DFT results

cubic Rb₂NaIrCl₆ (Fm-3m); LDA (remark: doubtful: it includes the strain energy of another functional's geometry); formation energy -1.54 eV/atom
Ca2ZnY (P4mm); PET-OMAD-S (machine-learned potential); formation energy -0.12 eV/atom